Computed values

At the r2SCAN+rVV10 level, a surface Ge atom (bonded to 3 Ge, and to N of the adsorbate; 0.6 Å below the adsorbate-free surface's top heavy atom) beside reacted NF3 (split into F2N (on Ge) and F (on Ge)) on bare Ge(100) slab with p(2×2) dimer buckling (0.78 nm⁻² coverage) (remark: other products may be lower) shows a min. Ge-Ge bond distance of 2.45 Å, a longest Ge–Ge bond of 2.51 Å and a germanium–nitrogen bond distance to the adsorbate of 1.98 Å.